DFT results

Task: estimate the r2SCAN on HSE06 geometries result for substitutional Ti on the Si site in beta-silicon nitride (charge -1, spin 1/2, about Cs symmetry, nucleus: Si with 4 N at 1.73 to 1.74 Å, 4.58 Å from the atom with the most spin).
Answer: net spin on the atom (in its Voronoi cell) 0.004 electrons

Q: What does PBEsol on HSE06 geometries give for As on Si's site next to interstitial N in 4H-SiC (P63mc) (4H polytype, charge +1, spin 1/2, on the quasi-cubic site of Si, about C1 symmetry, nucleus: Si with 4 C at 1.80 to 1.88 Å, 1.8 Å from the atom with the most spin)?
A: The net spin on the atom (in its Voronoi cell) is 0.011 electrons.

Q: What does r2SCAN on HSE06 geometries give for Y on Si's site in alpha-quartz SiO2 (P3221) (charge 0, spin 1/2, about C1 symmetry, nucleus: Y with 6 O at 2.02 to 2.88 Å, part of the defect, 2.59 Å from the atom with the most spin)?
A: The net spin on the atom (in its Voronoi cell) is -0.006 electrons.

Q: What does r2SCAN on HSE06 geometries give for Zn on Si's site in diamond cubic Si (Fd-3m) (charge 0, spin 1, about C3v symmetry, nucleus: Si with 3 Si at 2.33 to 2.35 Å and 1 Zn at 2.45 Å, 2.45 Å from the atom with the most spin, mean of 3 alike) (remark: the ground state is unsure; sensitive to the k-mesh)?
A: The net spin on the atom (in its Voronoi cell) is 0.199 electrons.

Q: What does HSE06 give for a La–vacancy defect pair (La$_\text{Hf}$–V$_\text{O}$) in monoclinic hafnia (charge -2, spin 1/2, on the O site with 3 Hf at a mean 2.08 Å, about C1 symmetry, nucleus: Hf with 6 O at 2.03 to 2.31 Å, 3.24 Å from the atom with the most spin)?
A: The net spin on the atom (in its Voronoi cell) is 0.013 electrons, the net s spin on the atom (in its PAW sphere) is -0.001 electrons and the net d spin on the atom (in its PAW sphere) is 0.002 electrons.

Task: estimate the PBEsol on HSE06 geometries result for a vacancy of P in zinc-blende GaP (F-43m) (charge +2, spin 1/2, about C3v symmetry, nucleus: Ga with 4 P at 2.35 to 2.40 Å, 3.66 Å from the atom with the most spin, mean of 6 alike) (remark: this charge is never the stable one).
Answer: net spin on the atom (in its Voronoi cell) 0.006 electrons